Simulation summary

crystal	space group	method	remark	min. optical phonon freq. at Γ (imag. as negative) [cm-1]
Mn2CoIn	F-43m	HISS	not the ground state; doubtful	131.0